| formula | space group | method | formation energy [eV/atom] |
|---|---|---|---|
| As3Mn2RbZn2 | Pmna, no. 53 | r²SCAN+rVV10 | -0.48 |